Relaxed structures from a DFT study of an adatom of Li on free-standing monolayer 1T-HfS2

They can include metastable forms and reference structures, such as a clean host or a free molecule. Learned potentials proposed many of the starting structures, and made any amorphous part.

A slab (Hf36LiS72, charge +1), relaxed in r2SCAN+rVV10:
109
Lattice="21.7999 0 0 -10.8999 18.8793 0 0 0 19" pbc="T T F"
S 19.986 1.05 7.396
S 1.841 1.074 7.449
S 16.329 1.075 7.445
S 0.034 4.203 7.448
S 18.136 4.204 7.447
S 7.278 16.75 7.445
S 10.892 16.75 7.447
S 5.46 1.067 7.499
S 9.084 1.068 7.51
S 12.708 1.068 7.496
S 3.656 4.209 7.51
S 7.273 4.208 7.542
S 10.896 4.209 7.541
S 14.513 4.21 7.508
S -1.815 7.342 7.472
S 1.838 7.341 7.499
S 5.464 7.341 7.542
S 12.705 7.342 7.543
S 16.331 7.343 7.5
S -3.641 10.485 7.484
S 0.009 10.485 7.482
S 3.65 10.479 7.51
S 7.276 10.478 7.541
S 10.894 10.478 7.542
S 14.519 10.48 7.513
S -5.457 13.63 7.484
S -1.816 13.635 7.476
S 1.825 13.63 7.48
S 5.462 13.618 7.496
S 9.085 13.61 7.508
S 12.708 13.618 7.5
S -7.265 16.782 7.473
S -3.632 16.791 7.482
S -0.001 16.791 7.48
S 3.634 16.782 7.468
S 9.085 7.343 7.561
Hf -1.815 3.181 8.784
Hf -10.87 18.862 8.784
Hf 7.239 18.862 8.781
Hf 7.273 -0.001 8.931
Hf 10.895 -0.001 8.929
Hf 1.857 3.17 8.904
Hf 16.312 3.169 8.901
Hf -3.636 6.312 8.909
Hf 0.005 6.312 8.909
Hf -5.45 9.446 8.933
Hf -1.815 9.448 8.908
Hf 1.819 9.446 8.93
Hf -7.261 12.583 8.933
Hf -3.63 12.588 8.914
Hf 0 12.588 8.912
Hf 3.63 12.583 8.928
Hf -9.068 15.72 8.909
Hf -5.442 15.729 8.909
Hf -1.815 15.732 8.912
Hf 1.811 15.73 8.904
Hf 5.437 15.722 8.905
Hf 9.084 15.686 8.901
Hf -7.248 18.874 8.91
Hf 3.616 18.875 8.905
Hf 5.468 3.148 8.966
Hf 9.084 3.149 8.974
Hf 12.701 3.149 8.964
Hf 3.643 6.307 8.966
Hf 7.271 6.296 8.997
Hf 10.898 6.296 8.997
Hf 14.526 6.307 8.966
Hf 5.453 9.439 8.974
Hf 9.084 9.437 8.997
Hf 12.716 9.439 8.976
Hf 7.259 12.572 8.964
Hf 10.909 12.571 8.966
S -0.029 2.081 10.309
S 18.197 2.08 10.307
S -1.815 5.208 10.31
S -1.815 11.536 10.349
S -3.633 14.686 10.349
S 0.004 14.686 10.347
S -9.114 17.849 10.31
S 5.482 17.849 10.306
S 9.083 17.866 10.307
S 3.613 2.088 10.363
S 7.264 2.083 10.396
S 10.906 2.082 10.394
S 14.557 2.087 10.359
S 1.798 5.231 10.362
S 5.439 5.238 10.411
S 9.085 5.236 10.427
S 12.73 5.237 10.41
S 16.371 5.23 10.361
S -3.622 8.384 10.355
S -0.008 8.384 10.354
S 3.619 8.396 10.396
S 7.26 8.396 10.427
S 10.908 8.396 10.428
S 14.55 8.395 10.397
S -5.441 11.543 10.365
S 1.811 11.543 10.362
S 5.439 11.551 10.394
S 9.083 11.553 10.41
S 12.728 11.55 10.397
S -7.268 14.697 10.356
S 3.636 14.697 10.351
S 7.269 14.709 10.359
S 10.898 14.709 10.361
S -5.459 17.827 10.355
S -1.814 17.823 10.362
S 1.829 17.827 10.351
Li 19.983 1.049 11.604

A slab (Hf36LiS72, charge +1), relaxed in r2SCAN+rVV10:
109
Lattice="21.7999 0 0 -10.8999 18.8793 0 0 0 19" pbc="T T F"
S 1.871 1.081 7.336
S 19.928 1.081 7.337
S 10.9 16.719 7.336
S 5.48 1.07 7.448
S 0 4.195 7.427
S 3.666 4.211 7.448
S 9.087 13.6 7.45
S 12.714 13.6 7.449
S -7.267 16.782 7.425
S 7.267 16.783 7.428
S 9.093 1.065 7.493
S 12.711 1.065 7.496
S 16.32 1.071 7.454
S 7.285 4.206 7.502
S 10.902 4.204 7.524
S 14.517 4.206 7.507
S 18.133 4.211 7.453
S -1.827 7.342 7.459
S 1.828 7.342 7.457
S 5.468 7.341 7.491
S 9.092 7.338 7.522
S 12.711 7.338 7.524
S 16.334 7.34 7.495
S -3.643 10.482 7.471
S 0.001 10.487 7.459
S 3.645 10.484 7.47
S 7.277 10.475 7.492
S 10.901 10.469 7.503
S 14.525 10.474 7.492
S -5.454 13.626 7.456
S -1.817 13.637 7.458
S 1.82 13.637 7.46
S 5.456 13.627 7.459
S -3.626 16.791 7.457
S 0.002 16.795 7.472
S 3.629 16.792 7.461
Hf 0 0 8.56
Hf 3.67 0.01 8.828
Hf 18.131 0.011 8.831
Hf 1.845 3.172 8.828
Hf 19.956 3.173 8.83
Hf 9.075 15.695 8.829
Hf 12.725 15.696 8.827
Hf 7.283 0 8.907
Hf 10.901 0.001 8.927
Hf 14.518 0.001 8.913
Hf 5.469 3.157 8.914
Hf 16.332 3.157 8.921
Hf -3.64 6.307 8.912
Hf 0.001 6.305 8.874
Hf 3.641 6.306 8.907
Hf -5.449 9.44 8.926
Hf -1.815 9.444 8.895
Hf 1.817 9.444 8.894
Hf 5.451 9.439 8.924
Hf -7.257 12.573 8.907
Hf -3.628 12.585 8.894
Hf 0.001 12.587 8.892
Hf 3.63 12.585 8.895
Hf 7.259 12.573 8.909
Hf 10.901 12.564 8.916
Hf -5.439 15.727 8.872
Hf -1.812 15.731 8.894
Hf 1.814 15.731 8.897
Hf 5.44 15.728 8.877
Hf 9.09 3.15 8.953
Hf 12.712 3.15 8.956
Hf 7.273 6.297 8.951
Hf 10.901 6.294 8.972
Hf 14.529 6.297 8.956
Hf 9.084 9.433 8.952
Hf 12.718 9.433 8.953
S 0.001 2.022 10.223
S -9.148 17.869 10.222
S 9.15 17.869 10.223
S 3.604 2.081 10.294
S 18.199 2.081 10.299
S -1.804 5.216 10.309
S 1.807 5.216 10.307
S -3.621 8.391 10.35
S 0.001 8.379 10.326
S 3.623 8.389 10.347
S -5.445 11.55 10.348
S -1.815 11.539 10.332
S 1.816 11.538 10.332
S 5.447 11.548 10.348
S -7.284 14.708 10.307
S -3.643 14.691 10.325
S 0 14.682 10.333
S 3.644 14.69 10.328
S 7.287 14.708 10.309
S 10.901 14.72 10.295
S -5.479 17.835 10.306
S -1.824 17.822 10.348
S 5.481 17.835 10.312
S 7.252 2.087 10.361
S 10.899 2.086 10.384
S 14.548 2.088 10.367
S 5.434 5.237 10.361
S 9.077 5.241 10.397
S 12.723 5.242 10.4
S 16.368 5.238 10.367
S 7.257 8.397 10.381
S 10.9 8.399 10.397
S 14.544 8.398 10.383
S 9.082 11.556 10.362
S 12.72 11.557 10.362
S 1.824 17.821 10.351
Li 0 0 11.664

A slab (Hf36LiS72, net moment 1 μB), relaxed in r2SCAN+rVV10:
109
Lattice="21.7999 0 0 -10.8999 18.8793 0 0 0 19" pbc="T T F"
S 19.982 1.049 7.433
S 1.84 1.071 7.477
S 5.456 1.061 7.522
S 9.081 1.058 7.524
S 12.707 1.059 7.514
S 16.331 1.068 7.467
S 0.03 4.207 7.478
S 3.649 4.206 7.517
S 7.267 4.204 7.543
S 10.895 4.202 7.532
S 14.515 4.208 7.514
S 18.141 4.204 7.461
S -1.815 7.346 7.501
S 1.83 7.345 7.523
S 5.456 7.342 7.544
S 12.709 7.343 7.535
S 16.337 7.345 7.516
S -3.637 10.49 7.515
S 0.004 10.488 7.512
S 3.641 10.484 7.531
S 7.269 10.484 7.538
S 10.894 10.485 7.54
S 14.525 10.486 7.52
S -5.452 13.633 7.514
S -1.817 13.635 7.517
S 1.819 13.631 7.514
S 5.454 13.622 7.52
S 9.083 13.615 7.518
S 12.71 13.624 7.52
S -7.265 16.782 7.505
S -3.633 16.787 7.511
S -0.003 16.785 7.513
S 3.631 16.78 7.493
S 7.273 16.754 7.473
S 10.892 16.755 7.467
S 9.081 7.343 7.551
Hf -1.818 3.182 8.821
Hf -10.871 18.863 8.822
Hf 7.239 18.863 8.82
Hf 1.855 3.171 8.928
Hf 16.312 3.17 8.916
Hf -3.638 6.31 8.933
Hf 0.003 6.31 8.94
Hf -1.818 9.446 8.946
Hf -9.071 15.723 8.937
Hf -5.445 15.731 8.947
Hf 1.812 15.732 8.943
Hf 5.439 15.723 8.935
Hf 9.085 15.686 8.922
Hf -7.252 18.876 8.941
Hf 3.618 18.876 8.931
Hf 7.27 -0.001 8.958
Hf 10.895 0 8.952
Hf 5.466 3.147 8.978
Hf 9.084 3.149 8.975
Hf 12.703 3.148 8.968
Hf 3.642 6.306 8.979
Hf 7.271 6.295 8.99
Hf 10.898 6.296 8.985
Hf 14.526 6.306 8.969
Hf -5.451 9.446 8.954
Hf 1.817 9.445 8.96
Hf 5.452 9.439 8.981
Hf 9.085 9.437 8.988
Hf 12.716 9.439 8.974
Hf -7.263 12.584 8.956
Hf -3.633 12.588 8.953
Hf -0.002 12.588 8.953
Hf 3.629 12.584 8.957
Hf 7.26 12.574 8.975
Hf 10.909 12.573 8.975
Hf -1.817 15.733 8.952
S -0.025 2.084 10.349
S 18.188 2.086 10.338
S -1.817 5.212 10.342
S -9.111 17.847 10.344
S 5.479 17.849 10.339
S 9.084 17.858 10.342
S 3.618 2.093 10.386
S 7.267 2.091 10.416
S 10.905 2.09 10.404
S 14.552 2.095 10.383
S 1.803 5.233 10.389
S 5.446 5.241 10.418
S 9.087 5.24 10.423
S 12.726 5.24 10.409
S 16.362 5.232 10.38
S -3.629 8.381 10.39
S -0.005 8.383 10.388
S 3.626 8.393 10.419
S 7.265 8.394 10.425
S 10.907 8.393 10.426
S 14.543 8.392 10.405
S -5.446 11.539 10.392
S -1.817 11.535 10.39
S 1.815 11.541 10.395
S 5.445 11.546 10.411
S 9.085 11.545 10.414
S 12.723 11.544 10.41
S -7.271 14.693 10.392
S -3.634 14.685 10.388
S 0.004 14.687 10.392
S 3.639 14.694 10.384
S 7.272 14.703 10.389
S 10.896 14.701 10.383
S -5.458 17.831 10.389
S -1.813 17.829 10.392
S 1.827 17.833 10.383
Li 19.979 1.051 11.567

A slab (Hf36LiS72, net moment 1 μB), relaxed in r2SCAN+rVV10:
109
Lattice="21.7999 0 0 -10.8999 18.8793 0 0 0 19" pbc="T T F"
S 1.87 1.085 7.367
S 19.931 1.08 7.352
S 10.897 16.719 7.368
S 5.476 1.066 7.461
S 9.089 1.059 7.504
S 12.712 1.058 7.496
S 16.324 1.067 7.469
S 0.003 4.196 7.457
S 3.66 4.211 7.472
S 7.279 4.202 7.506
S 10.9 4.2 7.515
S 14.523 4.203 7.504
S 18.139 4.211 7.47
S -1.823 7.345 7.486
S 1.824 7.344 7.481
S 5.46 7.343 7.503
S 9.087 7.34 7.509
S 12.713 7.341 7.515
S 16.341 7.344 7.496
S -3.638 10.486 7.497
S 0 10.489 7.493
S 3.639 10.486 7.497
S 7.271 10.48 7.502
S 10.902 10.476 7.505
S 14.529 10.48 7.503
S -5.451 13.628 7.486
S -1.817 13.636 7.487
S 1.817 13.636 7.492
S 5.453 13.629 7.479
S 9.085 13.606 7.47
S 12.716 13.606 7.461
S -7.263 16.78 7.457
S -3.628 16.787 7.486
S 0.001 16.788 7.496
S 3.628 16.787 7.484
S 7.268 16.78 7.455
Hf 0.001 0.001 8.59
Hf 3.67 0.011 8.859
Hf 7.281 0.001 8.93
Hf 10.901 0.001 8.941
Hf 14.52 0.001 8.928
Hf 18.134 0.012 8.856
Hf 1.845 3.171 8.864
Hf 5.469 3.155 8.932
Hf 16.334 3.157 8.93
Hf 19.957 3.17 8.856
Hf -3.64 6.305 8.928
Hf -0.001 6.302 8.907
Hf 3.642 6.305 8.931
Hf -5.45 9.44 8.941
Hf -1.817 9.443 8.928
Hf 1.816 9.443 8.928
Hf 5.451 9.44 8.94
Hf -7.259 12.575 8.93
Hf -3.631 12.586 8.929
Hf -0.001 12.587 8.93
Hf 3.631 12.586 8.927
Hf 7.262 12.575 8.929
Hf 10.903 12.567 8.931
Hf -5.442 15.729 8.907
Hf -1.814 15.732 8.928
Hf 1.814 15.732 8.927
Hf 5.443 15.731 8.904
Hf 9.077 15.698 8.862
Hf 12.726 15.697 8.861
Hf 9.09 3.15 8.951
Hf 12.713 3.15 8.951
Hf 7.273 6.296 8.951
Hf 10.902 6.293 8.958
Hf 14.529 6.296 8.951
Hf 9.085 9.434 8.95
Hf 12.718 9.434 8.951
S -0.001 2.024 10.255
S 3.609 2.082 10.325
S 18.193 2.083 10.322
S -1.809 5.214 10.344
S 1.81 5.216 10.34
S -7.285 14.705 10.338
S 7.288 14.705 10.337
S 10.901 14.714 10.325
S -5.477 17.838 10.338
S 5.481 17.84 10.342
S -9.147 17.869 10.261
S 9.147 17.87 10.255
S 7.259 2.093 10.376
S 10.901 2.094 10.387
S 14.545 2.093 10.374
S 5.443 5.238 10.383
S 9.082 5.243 10.392
S 12.721 5.243 10.398
S 16.361 5.238 10.374
S -3.626 8.387 10.371
S 0 8.378 10.36
S 3.63 8.388 10.372
S 7.264 8.394 10.385
S 10.901 8.395 10.391
S 14.538 8.394 10.387
S -5.451 11.544 10.379
S -1.817 11.536 10.368
S 1.819 11.537 10.372
S 5.452 11.544 10.371
S 9.085 11.549 10.381
S 12.717 11.547 10.375
S -3.644 14.691 10.361
S 0.002 14.686 10.367
S 3.646 14.692 10.358
S -1.823 17.829 10.379
S 1.824 17.827 10.371
Li -10.896 18.876 11.648

A slab (Hf36LiS72, charge +1), relaxed in HSE06:
109
Lattice="21.8967 0 0 -10.9484 18.9631 0 0 0 19" pbc="T T F"
S 20.071 1.054 7.421
S 1.849 1.08 7.477
S 5.484 1.068 7.529
S 9.123 1.065 7.539
S 12.763 1.067 7.528
S 16.398 1.08 7.477
S 0.034 4.222 7.477
S 3.668 4.225 7.535
S 14.578 4.225 7.534
S 18.213 4.222 7.477
S -1.824 7.378 7.505
S 1.842 7.376 7.528
S 16.405 7.376 7.527
S -3.655 10.534 7.52
S 0.006 10.534 7.52
S 3.66 10.529 7.539
S 14.587 10.529 7.538
S -5.478 13.691 7.52
S -1.825 13.696 7.519
S 1.829 13.692 7.521
S 5.481 13.68 7.528
S 9.123 13.672 7.532
S 12.766 13.679 7.527
S 7.307 16.822 7.475
S 10.938 16.822 7.474
S -7.297 16.855 7.506
S -3.648 16.862 7.521
S -0.002 16.862 7.521
S 3.647 16.855 7.506
S 7.302 4.222 7.559
S 10.945 4.222 7.558
S 5.482 7.373 7.559
S 9.123 7.374 7.57
S 12.764 7.373 7.558
S 7.304 10.528 7.558
S 10.943 10.528 7.558
Hf -1.825 3.195 8.806
Hf -10.919 18.944 8.803
Hf 7.269 18.945 8.804
Hf 1.866 3.185 8.929
Hf 16.381 3.184 8.929
Hf -3.654 6.34 8.934
Hf 0.004 6.34 8.935
Hf -1.825 9.49 8.943
Hf -9.11 15.789 8.934
Hf -5.467 15.799 8.943
Hf 1.817 15.799 8.944
Hf 5.459 15.79 8.936
Hf 9.123 15.752 8.925
Hf -7.281 18.957 8.937
Hf 3.631 18.958 8.936
Hf 5.491 3.161 8.986
Hf 9.123 3.162 8.989
Hf 12.756 3.162 8.985
Hf 3.658 6.336 8.987
Hf 7.302 6.323 9.004
Hf 10.945 6.323 9.004
Hf 14.589 6.335 8.985
Hf -5.475 9.487 8.959
Hf 1.825 9.488 8.96
Hf 5.476 9.48 8.989
Hf 9.123 9.477 9.004
Hf 12.771 9.48 8.988
Hf -7.294 12.638 8.959
Hf -3.648 12.643 8.951
Hf -0.002 12.643 8.952
Hf 3.644 12.638 8.96
Hf 7.29 12.626 8.985
Hf 10.957 12.626 8.985
Hf -1.825 15.801 8.952
Hf -3.644 18.961 8.961
Hf -0.006 18.961 8.961
S -0.034 2.086 10.328
S 18.281 2.087 10.328
S -1.825 5.229 10.33
S -9.159 17.928 10.329
S 5.508 17.929 10.33
S 9.123 17.946 10.326
S 3.628 2.099 10.383
S 7.296 2.096 10.414
S 10.951 2.096 10.414
S 14.618 2.099 10.383
S 1.807 5.254 10.383
S 5.466 5.263 10.423
S 9.124 5.261 10.433
S 12.782 5.263 10.422
S 16.44 5.254 10.382
S -3.643 8.418 10.38
S -0.007 8.419 10.381
S 3.638 8.431 10.414
S 7.293 8.431 10.433
S 10.954 8.431 10.432
S 14.609 8.431 10.413
S -5.47 11.591 10.391
S -1.825 11.585 10.383
S 1.82 11.591 10.392
S 5.466 11.597 10.413
S 9.124 11.598 10.422
S 12.781 11.597 10.413
S -7.305 14.76 10.381
S -3.653 14.751 10.383
S 0.003 14.751 10.384
S 3.654 14.76 10.382
S 7.303 14.771 10.381
S 10.944 14.771 10.38
S -5.486 17.908 10.382
S -1.825 17.905 10.393
S 1.837 17.909 10.382
Li 20.074 1.05 11.579

A slab (Hf36LiS72, charge +1), relaxed in HSE06:
109
Lattice="21.8967 0 0 -10.9484 18.9631 0 0 0 19" pbc="T T F"
S 1.88 1.085 7.353
S 20.006 1.083 7.369
S 10.941 16.781 7.375
S 5.506 1.071 7.47
S 9.136 1.064 7.524
S 12.771 1.062 7.539
S 16.392 1.067 7.501
S -0.004 4.214 7.454
S 3.681 4.234 7.47
S 7.318 4.227 7.525
S 14.583 4.22 7.538
S 18.212 4.227 7.484
S -1.836 7.379 7.494
S 1.835 7.383 7.496
S 5.49 7.383 7.53
S 16.406 7.374 7.525
S -3.657 10.531 7.512
S 0.003 10.539 7.513
S 3.66 10.537 7.532
S 7.305 10.529 7.55
S 10.945 10.521 7.548
S 14.587 10.523 7.53
S -5.478 13.683 7.498
S -1.82 13.695 7.512
S 1.831 13.697 7.529
S 5.478 13.688 7.533
S 9.12 13.66 7.511
S 12.765 13.657 7.494
S -7.302 16.85 7.459
S -3.639 16.859 7.495
S 0.007 16.862 7.526
S 3.646 16.86 7.527
S 7.296 16.852 7.491
S 10.952 4.222 7.551
S 9.131 7.378 7.556
S 12.767 7.373 7.554
Hf -0.001 -0.001 8.571
Hf 3.686 0.012 8.846
Hf 1.854 3.186 8.844
Hf 7.314 -0.001 8.933
Hf 18.211 0.012 8.879
Hf 5.494 3.172 8.93
Hf 20.043 3.187 8.857
Hf -3.658 6.334 8.938
Hf -0.001 6.332 8.902
Hf 3.657 6.335 8.935
Hf -1.825 9.485 8.936
Hf 1.824 9.486 8.945
Hf -7.291 12.628 8.946
Hf -3.646 12.64 8.937
Hf -5.465 15.796 8.906
Hf -1.821 15.8 8.941
Hf 5.465 15.797 8.945
Hf 9.116 15.765 8.885
Hf 12.781 15.764 8.865
Hf 10.948 0.001 8.966
Hf 14.582 0 8.964
Hf 9.129 3.164 8.973
Hf 12.767 3.164 8.984
Hf 16.403 3.171 8.954
Hf 7.305 6.324 8.978
Hf 10.949 6.321 8.995
Hf 14.592 6.324 8.98
Hf -5.475 9.481 8.957
Hf 5.475 9.481 8.975
Hf 9.124 9.475 8.995
Hf 12.773 9.475 8.986
Hf 0 12.642 8.953
Hf 3.646 12.64 8.966
Hf 7.291 12.628 8.975
Hf 10.948 12.62 8.966
Hf 1.821 15.8 8.961
S 0.005 2.025 10.237
S -9.193 17.957 10.241
S 3.62 2.091 10.307
S 18.282 2.096 10.331
S -1.813 5.237 10.333
S 1.814 5.233 10.327
S -7.317 14.775 10.34
S 10.955 14.786 10.341
S -5.507 17.919 10.328
S 9.204 17.959 10.258
S 7.282 2.099 10.378
S 10.944 2.102 10.409
S 14.61 2.105 10.401
S 5.458 5.255 10.38
S 9.117 5.262 10.416
S 12.779 5.266 10.421
S 16.438 5.263 10.391
S -3.642 8.423 10.379
S -0.003 8.408 10.362
S 3.638 8.416 10.387
S 7.292 8.424 10.418
S 10.952 8.43 10.427
S 14.608 8.431 10.409
S -5.473 11.596 10.382
S -1.83 11.585 10.376
S 1.82 11.583 10.39
S 5.472 11.592 10.409
S 9.127 11.601 10.413
S 12.779 11.603 10.399
S -0.007 14.749 10.387
S -3.665 14.757 10.363
S 3.659 14.756 10.394
S 7.324 14.775 10.37
S -1.838 17.907 10.382
S 1.827 17.909 10.4
S 5.508 17.923 10.364
Li 0.013 0.013 11.647

A slab (Hf36LiS72, net moment 1 μB), relaxed in HSE06:
109
Lattice="21.8967 0 0 -10.9484 18.9631 0 0 0 19" pbc="T T F"
S 1.85 1.077 7.501
S 16.398 1.076 7.499
S 20.067 1.053 7.453
S 0.031 4.227 7.503
S 3.667 4.225 7.55
S 18.215 4.222 7.488
S -1.825 7.378 7.53
S -3.656 10.535 7.547
S 0.005 10.535 7.544
S -5.478 13.692 7.546
S -1.825 13.697 7.55
S 1.828 13.693 7.55
S 7.303 16.825 7.502
S 10.938 16.825 7.489
S -7.297 16.856 7.533
S -3.648 16.862 7.544
S 3.646 16.856 7.528
S 5.484 1.068 7.556
S 9.123 1.066 7.566
S 12.762 1.067 7.556
S 7.302 4.224 7.586
S 10.944 4.222 7.579
S 14.576 4.227 7.558
S 1.841 7.377 7.555
S 5.483 7.374 7.584
S 9.122 7.374 7.597
S 12.763 7.373 7.581
S 16.404 7.377 7.553
S 3.659 10.531 7.566
S 7.303 10.529 7.578
S 10.941 10.528 7.583
S 14.587 10.53 7.557
S 5.479 13.681 7.556
S 9.123 13.672 7.555
S 12.765 13.68 7.553
S -0.002 16.862 7.551
Hf -1.826 3.195 8.838
Hf -10.92 18.946 8.836
Hf 7.269 18.947 8.841
Hf 9.125 15.757 8.949
Hf 7.302 -0.001 8.99
Hf 10.943 0 8.99
Hf 14.583 -0.001 8.965
Hf 1.864 3.183 8.952
Hf 5.489 3.161 9.012
Hf 9.124 3.163 9.017
Hf 12.76 3.161 9.011
Hf 16.385 3.184 8.95
Hf -3.654 6.334 8.961
Hf 0.002 6.337 8.963
Hf 3.657 6.333 9.011
Hf 7.302 6.322 9.031
Hf 10.947 6.323 9.03
Hf 14.591 6.334 9.009
Hf -5.476 9.486 8.986
Hf -1.827 9.487 8.972
Hf 1.825 9.486 8.988
Hf 5.476 9.481 9.016
Hf 9.125 9.478 9.029
Hf 12.772 9.481 9.014
Hf -7.296 12.64 8.987
Hf -3.65 12.643 8.981
Hf -0.003 12.643 8.982
Hf 3.645 12.64 8.989
Hf 7.292 12.631 9.01
Hf 10.957 12.629 9.009
Hf -9.114 15.793 8.961
Hf -5.471 15.8 8.973
Hf -1.826 15.803 8.983
Hf 1.821 15.803 8.975
Hf 5.463 15.793 8.965
Hf -7.285 18.959 8.965
S -0.031 2.089 10.366
S 3.629 2.1 10.409
S 7.295 2.098 10.449
S 10.953 2.097 10.441
S 14.621 2.102 10.418
S 18.276 2.091 10.358
S -1.824 5.231 10.36
S 1.807 5.253 10.411
S 5.465 5.263 10.45
S 12.783 5.263 10.448
S 16.439 5.254 10.41
S -3.643 8.417 10.415
S -0.007 8.418 10.41
S 3.639 8.43 10.446
S 14.61 8.431 10.44
S -5.47 11.591 10.419
S -1.826 11.585 10.414
S 1.822 11.591 10.422
S 5.467 11.598 10.441
S 9.125 11.6 10.447
S 12.781 11.598 10.441
S -7.306 14.761 10.416
S -3.653 14.75 10.413
S 0.003 14.751 10.419
S 3.655 14.759 10.412
S 7.306 14.772 10.417
S 10.945 14.77 10.408
S -9.156 17.928 10.359
S -5.487 17.909 10.413
S -1.824 17.906 10.423
S 1.837 17.91 10.413
S 5.507 17.929 10.363
S 9.124 17.943 10.359
S 9.124 5.262 10.462
S 7.294 8.432 10.46
S 10.954 8.432 10.466
Li 20.075 1.052 11.547

A slab (Hf36LiS72, net moment 1 μB), relaxed in HSE06:
109
Lattice="21.8967 0 0 -10.9484 18.9631 0 0 0 19" pbc="T T F"
S 1.887 1.086 7.384
S 20.007 1.087 7.39
S 10.948 16.788 7.374
S 5.503 1.073 7.512
S 16.392 1.072 7.508
S -0.003 4.22 7.488
S 3.681 4.231 7.499
S 18.216 4.23 7.497
S -1.835 7.378 7.524
S 1.834 7.379 7.528
S -3.657 10.532 7.543
S -0.001 10.536 7.533
S 3.656 10.533 7.545
S 14.591 10.524 7.546
S -5.476 13.687 7.526
S -1.825 13.697 7.54
S 1.824 13.697 7.539
S 5.475 13.688 7.531
S 9.125 13.659 7.508
S 12.769 13.659 7.51
S -7.298 16.857 7.491
S -3.643 16.863 7.525
S 0 16.865 7.548
S 3.642 16.864 7.526
S 7.293 16.858 7.492
S 9.13 1.065 7.555
S 12.765 1.065 7.557
S 7.313 4.224 7.561
S 10.948 4.22 7.57
S 14.582 4.224 7.559
S 5.488 7.375 7.554
S 9.128 7.372 7.576
S 12.768 7.371 7.572
S 16.408 7.375 7.553
S 7.304 10.524 7.55
S 10.947 10.519 7.559
Hf -0.001 0.001 8.594
Hf 3.684 0.013 8.888
Hf 18.212 0.014 8.89
Hf 1.852 3.184 8.881
Hf 20.043 3.185 8.885
Hf -0.001 6.328 8.938
Hf -5.469 15.798 8.942
Hf 5.468 15.8 8.944
Hf 9.118 15.768 8.881
Hf 12.778 15.767 8.883
Hf 7.312 0.001 8.973
Hf 10.949 0.002 8.991
Hf 14.586 0.004 8.974
Hf 5.49 3.171 8.973
Hf 9.129 3.163 9.006
Hf 12.771 3.163 9.005
Hf 16.408 3.171 8.971
Hf 3.655 6.33 8.97
Hf 7.304 6.323 9.005
Hf 10.95 6.32 9.017
Hf 14.595 6.323 9.002
Hf 18.24 6.329 8.968
Hf -5.474 9.48 8.986
Hf -1.826 9.482 8.968
Hf 1.823 9.484 8.968
Hf 5.474 9.481 8.988
Hf 9.125 9.475 9.005
Hf 12.775 9.475 9.003
Hf -7.292 12.631 8.969
Hf -3.648 12.641 8.969
Hf -0.001 12.642 8.973
Hf 3.646 12.642 8.97
Hf 7.292 12.632 8.971
Hf 10.949 12.622 8.972
Hf -1.824 15.802 8.971
Hf 1.824 15.803 8.972
S 0.001 2.022 10.275
S 3.618 2.09 10.348
S 10.949 14.784 10.348
S -9.196 17.95 10.269
S 9.199 17.95 10.272
S 7.285 2.1 10.425
S 10.949 2.099 10.435
S 14.613 2.101 10.426
S 18.279 2.09 10.351
S -1.814 5.236 10.365
S 1.815 5.234 10.366
S 5.461 5.259 10.417
S 9.119 5.265 10.446
S 12.78 5.265 10.444
S 16.436 5.26 10.419
S -3.642 8.422 10.417
S 0 8.412 10.393
S 3.642 8.422 10.416
S 7.293 8.432 10.434
S 10.95 8.434 10.449
S 14.605 8.432 10.432
S -5.474 11.597 10.409
S -1.826 11.588 10.406
S 1.826 11.587 10.405
S 5.475 11.598 10.413
S 9.125 11.604 10.416
S 12.773 11.604 10.417
S -7.325 14.774 10.373
S -3.663 14.756 10.395
S 0 14.75 10.411
S 3.664 14.756 10.397
S 7.326 14.775 10.374
S -5.508 17.918 10.371
S -1.832 17.906 10.414
S 1.833 17.906 10.417
S 5.509 17.917 10.371
Li 0.002 0.004 11.626
